First-principles data

Formula & Case & Theory & Remark & Result \\
\hline
polar orthorhombic (Pca21) HfO2 with N on 3.12% of the anion sites and compensating vacancies on 1.56% of the O sites & (111) film at +2% biaxial strain, Hf32O61N2 cell, uniform polarization reversal with the polar and spacer layers swapping roles & PBEsol & not checked against measurements; another path to the same state is lower & polarization switching barrier 81.4 meV per formula unit \\
polar orthorhombic (Pca21) HfO2 with Gd on 6.25% of the cation sites and compensating vacancies on 1.56% of the O sites & uniform switching with polar-spacer interchange, (001) film, ε_biax = -1%, one quasirandom Hf30Gd2O63 cell & HSE06 on r²SCAN+rVV10 geometries & not checked against measurements & polarization switching barrier 63.7 meV per formula unit \\
Mg-Zr co-doped wurtzite GaN with 16.7% Mg and 16.7% Zr on the cation sites & (0001)-oriented film at 0% epitaxial strain, biaxial, one Ga32Mg8Zr8N48 special quasirandom structure, uniform switching through the hexagonal layered (h-BN-type) phase & PBEsol & not checked against measurements & polarization switching barrier 314.3 meV per formula unit; energy difference between the reversed and initial states at fixed dopant positions -1.2 meV per formula unit; half the switched polarization along c 118.8 μC/cm² \\
polar orthorhombic (Pca21) ZrO2 with Mg on 6.25% of the cation sites and Nb on 12.5% of the cation sites & stress-free, one quasi-random Zr26Nb4Mg2O64 cell, lowest unconstrained path found for polarization reversal in 32 formula units & HSE06 on r²SCAN+rVV10 geometries & not checked against measurements & polarization switching barrier 27.1 meV per formula unit \\
polar o-ZrO2 with 6.25% of the cations replaced by Sn & (111) layer under equibiaxial strain of -2%, one Zr30Sn2O64 special quasi-random cell, domain-wall-free switching through Pbcm with oxygen displaced across the cation layers & r²SCAN+rVV10 & not checked against measurements & polarization switching barrier 111.0 meV per formula unit; energy difference between the reversed and initial states at fixed dopant positions -4.0 meV per formula unit; half the switched polarization along c 65.7 μC/cm²; spontaneous polarization in the film thickness direction 39.2 μC/cm² \\
Ca-Ti co-doped wurtzite GaN with 8.33% Ca and 8.33% Ti on the cation sites & (0001)-oriented film at -2% epitaxial strain, biaxial, one Ga40Ca4Ti4N48 special quasirandom structure, uniform switching through the hexagonal layered (h-BN-type) phase & LDA & not checked against measurements & polarization switching barrier 560.9 meV per formula unit; energy difference between the reversed and initial states at fixed dopant positions 6.8 meV per formula unit; half the switched polarization along c 138.6 μC/cm² \\
polar o-HfO2 with 12.5% of the cations replaced by Ti & (001) film under 0% biaxial strain, one quasirandom Hf28Ti4O64 supercell, lowest of the unconstrained polarization-reversal paths found, 32 f.u. reversed & PBEsol & not checked against measurements; the path passes a structure below both polar states & polarization switching barrier 28.5 meV per formula unit \\
polar orthorhombic (Pca21) Hf0.5Zr0.5O2 with Sr on 6.25% of the cation sites and Ta on 12.5% of the cation sites & stress-free, one quasi-random Hf13Zr13Ta4Sr2O64 cell, uniform polarization reversal through the tetragonal structure & PBEsol & not checked against measurements & polarization switching barrier 45.6 meV per formula unit; energy difference between the reversed and initial states at fixed dopant positions -14.7 meV per formula unit; half the switched polarization along c 50.9 μC/cm² \\
polar orthorhombic (Pca21) Hf0.75Zr0.25O2 with Gd on 12.5% of the cation sites and compensating vacancies on 3.12% of the O sites & 0 GPa, one Hf21Zr7Gd4O62 quasirandom supercell, spatially uniform +P to −P switching, cross-plane oxygen motion through Pbcm & HSE06 on r²SCAN+rVV10 geometries & not checked against measurements & polarization switching barrier 195.8 meV per formula unit \\
polar orthorhombic (Pca21) HfO2 with Sc on 12.5% of the cation sites and compensating vacancies on 3.12% of the O sites & (001) film under -2% biaxial strain, one quasirandom Hf28Sc4O62 supercell, lowest of the unconstrained polarization-reversal paths found, 32 f.u. reversed & r²SCAN & not checked against measurements; the path passes a structure below both polar states & polarization switching barrier 26.6 meV per formula unit \\
polar orthorhombic (Pca21) Hf0.5Zr0.5O2 with Sr on 3.12% of the cation sites and compensating vacancies on 1.56% of the O sites & (111) film under +1% biaxial strain, one quasirandom Zr16Hf15SrO63 supercell, lowest of the unconstrained polarization-reversal paths found, 32 f.u. reversed & PBEsol & not checked against measurements & polarization switching barrier 32.5 meV per formula unit \\
polar orthorhombic (Pca21) Hf0.5Zr0.5O2 with Zn on 3.12% of the cation sites and compensating vacancies on 1.56% of the O sites & uniform switching with polar-spacer interchange, (111) film, ε_biax = 0%, one quasirandom Zr16Hf15ZnO63 cell & r²SCAN & not checked against measurements & polarization switching barrier 53.5 meV per formula unit; energy difference between the reversed and initial states at fixed dopant positions 17.1 meV per formula unit; half the switched polarization along c 48.0 μC/cm² \\
polar orthorhombic (Pca21) ZrO2 with Ga on 6.25% of the cation sites and compensating vacancies on 1.56% of the O sites & uniform switching with polar-spacer interchange, (001) film, ε_biax = 0%, one quasirandom Zr30Ga2O63 cell & r²SCAN+rVV10 & not checked against measurements & polarization switching barrier 26.0 meV per formula unit; energy difference between the reversed and initial states at fixed dopant positions 21.2 meV per formula unit; half the switched polarization along c 41.7 μC/cm² \\
polar orthorhombic (Pca21) Hf0.5Zr0.5O2 with Y on 12.5% of the cation sites and compensating vacancies on 3.12% of the O sites & (001) film at 0% biaxial strain, one quasi-random Hf14Zr14Y4O62 cell, lowest unconstrained path found for polarization reversal in 32 formula units & LDA & not checked against measurements & polarization switching barrier 65.7 meV per formula unit \\
polar orthorhombic (Pca21) ZrO2 with Sc on 9.38% of the cation sites and V on 9.38% of the cation sites & stress-free, one quasi-random Zr26Sc3V3O64 cell, uniform polarization reversal through the tetragonal structure & PBEsol & not checked against measurements & polarization switching barrier 23.4 meV per formula unit; energy difference between the reversed and initial states at fixed dopant positions 1.9 meV per formula unit; half the switched polarization along c 43.9 μC/cm² \\
polar orthorhombic (Pca21) ZrO2 with N on 3.12% of the anion sites and compensating vacancies on 1.56% of the O sites & (001) film at -2% biaxial strain, Zr32O61N2 cell, lowest unconstrained path found for polarization reversal in 32 formula units & HSE06 on r²SCAN+rVV10 geometries & not checked against measurements & polarization switching barrier 28.8 meV per formula unit \\
wurtzite Al0.75Sc0.25N with Hf on 2.08% of the cation sites and C on 2.08% of the anion sites & zero stress, one Al35Sc12HfCN47 SQS supercell, coherent switching path through the planar layered-hexagonal structure & r²SCAN & not checked against measurements & polarization switching barrier 119.1 meV per formula unit; energy difference between the reversed and initial states at fixed dopant positions 2.5 meV per formula unit; half the switched polarization along c 114.4 μC/cm² \\
Ca-Ge co-doped wurtzite GaN with 25% Ca and 25% Ge on the cation sites & zero stress, one Ga24Ca12Ge12N48 SQS supercell, coherent switching path through the planar layered-hexagonal structure & LDA & not checked against measurements & polarization switching barrier 311.5 meV per formula unit; energy difference between the reversed and initial states at fixed dopant positions 7.1 meV per formula unit; half the switched polarization along c 120.7 μC/cm² \\
polar orthorhombic (Pca21) Hf0.5Zr0.5O2 with Ba on 6.25% of the cation sites and compensating vacancies on 3.12% of the O sites & (111) film under +2% biaxial strain, one quasirandom Hf15Zr15Ba2O62 supercell, lowest of the unconstrained polarization-reversal paths found, 32 f.u. reversed & r²SCAN+rVV10 & not checked against measurements; the polar phase is strongly distorted; may be too low & polarization switching barrier 40.3 meV per formula unit \\
ZnS (wurtzite), Ca content 8.33% of cation sites & zero stress, one Zn44Ca4S48 SQS supercell, coherent switching path through the planar layered-hexagonal structure & r²SCAN+rVV10 & not checked against measurements & polarization switching barrier 288.6 meV per formula unit; energy difference between the reversed and initial states at fixed dopant positions -0.2 meV per formula unit; half the switched polarization along c 60.6 μC/cm² \\
Na-In co-doped wurtzite ZnO with 4.17% Na and 4.17% In on the cation sites & zero stress, one Zn44Na2In2O48 SQS supercell, coherent switching path through the planar layered-hexagonal structure & LDA & not checked against measurements & polarization switching barrier 100.3 meV per formula unit; energy difference between the reversed and initial states at fixed dopant positions 3.3 meV per formula unit; half the switched polarization along c 85.6 μC/cm² \\
polar orthorhombic (Pca21) Hf0.5Zr0.5O2 with Se on 6.25% of the anion sites & stress-free, one quasi-random Hf16Zr16O60Se4 cell, uniform polarization reversal with oxygen crossing the cation planes, through Pbcm & r²SCAN & not checked against measurements & polarization switching barrier 60.6 meV per formula unit; energy difference between the reversed and initial states at fixed dopant positions 9.9 meV per formula unit; half the switched polarization along c 53.2 μC/cm² \\
Be-Zr co-doped wurtzite AlN with 16.7% Be and 16.7% Zr on the cation sites & zero stress, one Al32Be8Zr8N48 SQS supercell, coherent switching path through the planar layered-hexagonal structure & LDA & not checked against measurements & polarization switching barrier 136.8 meV per formula unit; energy difference between the reversed and initial states at fixed dopant positions -3.2 meV per formula unit; half the switched polarization along c 117.8 μC/cm² \\
Al0.67Sc0.33N (wurtzite), Y content 16.7% of cation sites & (0001)-oriented film at +2% epitaxial strain, biaxial, one Al24Sc16Y8N48 special quasirandom structure, uniform switching through the hexagonal layered (h-BN-type) phase & r²SCAN & not checked against measurements & polarization switching barrier 106.3 meV per formula unit; energy difference between the reversed and initial states at fixed dopant positions 0.1 meV per formula unit \\